Computed values

ordered Cd0.5Zn0.5S (Pmn2_1, #31)
functional: PET-MAD-S 1.6 (machine-learned potential)
mean atomic volume: 22 Å³/atom

GaAg3 (Pm-3m)
functional: rSCAN
mean atomic volume: 17 Å³/atom

Ti3Si4C7 (R3m, #160), -2% biaxial strain parallel to (10-10)
functional: r2SCAN+D3(BJ)
mean atomic volume: 11 Å³/atom

ordered RbIn0.5Ga0.5S2 (P2/m, #10)
functional: DFT (r2SCAN)
mean atomic volume: 24 Å³/atom

In6Sb3Te2Se (C2/m, #12)
functional: DFT (r2SCAN)
mean atomic volume: 28 Å³/atom

GaAl2N3 (P3m1, #156), +1% biaxial strain parallel to (0001)
functional: MS-PBEl
mean atomic volume: 11 Å³/atom

In2Ga3BAs6 (Pmm2)
functional: PET-OMat-S (machine-learned potential)
mean atomic volume: 24 Å³/atom

ordered Cd0.25Hg0.75Se (Pm-3m, #221)
functional: mBEEF
mean atomic volume: 24 Å³/atom

ordered Mg0.4Cd0.6Se0.4S0.6 (Cm, #8)
functional: DFT (PBEsol)
mean atomic volume: 25 Å³/atom

LaPtNiZn (R3m)
functional: DFT (PBEsol)
mean atomic volume: 19 Å³/atom

WVIr2 (P4/mmm, #123)
functional: optB86b-vdW
mean atomic volume: 14 Å³/atom

Co5Pd (P-3m1, #164), under 10 GPa pressure
functional: DFT (r2SCAN)
mean atomic volume: 11 Å³/atom